First-principles data

Fr4OCl2 (I4/mmm, no. 139), (100) surface, d_slab = 14.5 Å
functional: N12
computed band gap: 0.33 eV